First-principles data

DFT (LDA) gives GaGeSiO6 (space group P2) (-1.5% biaxial strain in the (010) plane) an average DOS within approximately ±0.2 eV of the Fermi level of 0.866 states/eV per atom, a total energy per atom referenced to zero strain of 1.270 meV per atom and a mean biaxial stress (tension positive) of -0.720 GPa. DFT (r2SCAN) gives magnesium cobalt germanide (MgCo6Ge6) (space group P6/mmm) (+2.4% uniaxial strain along [11-20]) a ⟨ε⊥⟩ of -0.482 %. DFT (r2SCAN) predicts that FeNiN (space group P4/mmm) (+1% biaxial strain in the (001) plane) has a total magnetic moment per atom of 1.0 μB/atom. DFT-PBEsol gives lead tin titanium oxide (Pb3SnTi2O9) (space group P4/mmm) a conduction-band effective mass of 0.69 m_0. DFT (LDA) predicts that a sheet of ReMoS4 has a vacuum work function of 4.6 eV. PBE+D3 gives Al2PSb (space group P-4m2) (-1.2% uniaxial strain along [100]) a total energy per atom referenced to zero strain of 1.129 meV per atom and a uniaxial stress σ (positive in tension) of -1.203 GPa. optB88-vdW gives trigonal elemental selenium (space group P3221) (-3.6% biaxial strain in the (0001) plane) a calculated band gap of 0.2 eV. Measurements on unstrained Se (P3121) find a band gap of 1.8 eV (298 K). PET-OMat-S (machine-learned potential) gives niobium titanium oxide (NbTi3O8) (space group Immm) (-1.5% biaxial strain in the (001) plane) a total energy per atom referenced to zero strain of 8.634 meV per atom and a mean biaxial stress (tension positive) of -8.670 GPa.